First-principles data

At the PBEsol+SOC level, HgN2 (mercury nitride) [#12] (at 1 gigapascals) shows a computed electronic band gap of 0.00 eV. At the DFT (LDA) level, TaN (tantalum nitride) [#189] (+3% axial strain along [1-100] at fixed cross-section) (remark: doubtful: the average over energy may be far from the value at the Fermi level itself, and can even change the other way) shows a density of states within about 0.2 eV of the Fermi energy of 0.112 states/eV per atom.